[r2SCAN meta-GGA] ZrGe2 (Fddd): absorption of a small sphere in water (400 to 700 nm) = 11 μm²/μm³, absorption of a small sphere in water (700 to 1350 nm) = 4.9 μm²/μm³
[r2SCAN meta-GGA] CoNiPdPt (I-4m2): unscreened plasma energy of free electrons = 5.99 eV, least unscreened plasma energy over polarisations = 5.87 eV, plasmonic quality −ε1/ε2 at 633 nm = 0.39, sunlight absorbed by an opaque piece = 29 %, daylight through a 10 nm film = 16 %, width of hyperbolic range = 0.00 eV
[r2SCAN+rVV10] C3H2N2O3 (P21/c): electron density of states mass = 11 m_e, effective density of conduction states at 300 K = 9.6e+20 per cm³, distance to the next conduction band = 0.00 eV, hole mass = 2.6 m_e, hole density of states mass = 4.9 m_e, effective density of valence states at 300 K = 2.7e+20 per cm³
[r2SCAN+U] CrZrTaO6 (P42nm): field gradient Vzz (Cr) = 0.76 ×10²¹ V/m², field gradient's asymmetry (Cr) = 0.56, quadrupole coupling size (Cr) = 2.75 MHz, highest NQR line (Cr) = 1.45 MHz, field gradient Vzz (Zr) = 7.05 ×10²¹ V/m², field gradient's asymmetry (Zr) = 0.30
[r2SCAN meta-GGA] Cs₃SrZn₂F₉ (P-3m1): electron mass (in the ab plane) = 0.48 m_e, electron mass (along c) = 0.59 m_e
[r2SCAN meta-GGA] VNi₆Rh₂ (C2/m): nearest neighbours (Ni–Ni) = 2.47 Å, nearest neighbours (V–Rh) = 2.50 Å
[r2SCAN meta-GGA] Ca2IrZnN (P4/mmm): quadrupole coupling size (Zn) = 13.7 MHz, highest NQR line (Zn) = 4.11 MHz, field gradient Vzz (N) = -3.11 ×10²¹ V/m², field gradient's asymmetry (N) = 0.00, quadrupole coupling size (N) = 1.54 MHz, highest NQR line (N) = 1.15 MHz
[r2SCAN meta-GGA] Au₂SnAs (R-3m): interband ε2 (3 eV) = 8.5, interband ε2 (5 eV) = 3.8
[r2SCAN meta-GGA] Y₂Ni₉In (Cmmm): plasma frequency = 3.33 eV, rms Fermi velocity = 2.93 ×10⁵ m/s, resistivity times mean free path = 14.4 ×10⁻¹⁶ Ω m², lowest plasma frequency = 3.17 eV, highest plasma frequency = 3.59 eV, resistivity times mean free path along best axis = 12.4 ×10⁻¹⁶ Ω m²
[r2SCAN meta-GGA] LaAuIn (P-62m): field gradient Vzz (La) = -2.41 ×10²¹ V/m², field gradient's asymmetry (La) = 0.49, quadrupole coupling size (La) = 12.0 MHz, highest NQR line (La) = 2.51 MHz, field gradient Vzz (In) = 5.83 ×10²¹ V/m², field gradient's asymmetry (In) = 0.03
[r2SCAN+U] KCoTeO6 (P312): quadrupole coupling size (Co) = 160 MHz, highest NQR line (Co) = 34.2 MHz, field gradient Vzz (Te) = 3.70 ×10²¹ V/m², field gradient's asymmetry (Te) = 0.00, field gradient Vzz (O) = -10.5 ×10²¹ V/m², field gradient's asymmetry (O) = 0.89
[r2SCAN+rVV10] CsAgGa₂Cl₈ (P-3): mean Bader basin volume (Cs) = 37.0 Å³, mean Bader basin volume (Ag) = 19.3 Å³, mean Bader basin volume (Ga) = 11.0 Å³, mean Bader basin volume (Cl) = 30.8 Å³
[HSE06 hybrid DFT] TlGeICl2 (Cm): calculated least direct gap = 1.15 eV, calculated band gap with spin-orbit coupling = 1.12 eV, calculated least direct gap with spin-orbit coupling = 1.12 eV
[r2SCAN+rVV10] SrLa₅Te₆ (C2/m): states at the Fermi level = 0.58 per eV per atom
[r2SCAN+U] Rb₂MgVF₆ (Fm-3m): effective density of valence states at 300 K = 3.5e+21 per cm³, distance to the next valence band of its spin = 0.00 eV
[r2SCAN+SOC] Au2SbS2 (C2/m): r2SCAN gap with the coupling = 0.72 eV
[HSE06 hybrid DFT] K₃Cr(AsO₄)₂ (P-3m1): calculated least direct gap = 4.27 eV
[r2SCAN shifted to the HSE06 gap] RuSi₂ (Cmce): refractive index at 589 nm (along a) = 5.14, refractive index at 589 nm (along b) = 5.15, refractive index at 589 nm (along c) = 5.47
[r2SCAN+U] CoMnAsO6 (C2/c): mean electron effective mass = 6.50 electron masses
[r2SCAN meta-GGA] BiZnO₃ (R3): bulk modulus = 131 GPa
[r2SCAN meta-GGA] Zr₄RhCd (P4/mmm): mean Bader basin volume (Zr) = 19.1 Å³, mean Bader basin volume (Rh) = 23.5 Å³, mean Bader basin volume (Cd) = 25.7 Å³
[r2SCAN meta-GGA] Sc₂ZrNi₃Al₃ (Amm2): volume = 15.7 Å³ per atom
[r2SCAN+rVV10] CaAgSn₂Te₄ (P2/m): interband ε2 (3 eV) = 22, interband ε2 (5 eV) = 6.4
[r2SCAN+U+rVV10] C₆H₂₀CuMnO₁₆ (P-1): nearest neighbours (H–O) = 0.98 Å, nearest neighbours (H–C) = 1.09 Å, nearest neighbours (C–O) = 1.25 Å, nearest neighbours (Cu–O) = 1.94 Å, nearest neighbours (Mn–O) = 2.15 Å